Simulation summary

r2SCAN with HSE06's shift predicts that amorphous GeSiTe (atomic ratio Ge:Si:Te = 16:20:64) (remark: a learned potential made the glass) has a refractive index at a wavelength of 1550 nm of 3.594.
r2SCAN with HSE06's shift predicts that amorphous GeTeSe (atomic ratio Ge:Te:Se = 22:39:39) (remark: a learned potential made the glass) has a refractive index at a wavelength of 1550 nm of 3.300.
r2SCAN with HSE06's shift gives amorphous GeSbTeSe (atomic ratio Ge:Sb:Te:Se = 13:8:20:59) (remark: a learned potential made the glass) a refractive index at a wavelength of 1550 nm of 3.068.
r2SCAN with HSE06's shift predicts that amorphous GaAsSbSe (atomic ratio Ga:As:Sb:Se = 7:16:18:59) (remark: a learned potential made the glass) has a refractive index at a wavelength of 1550 nm of 2.970.